Formula	Functional	Energy referenced to the starting point [eV]
Si: the Si(001) surface with 1 B, 1 P, 1 Si and 1 H added, structure 27b9e0	r²SCAN	-2.78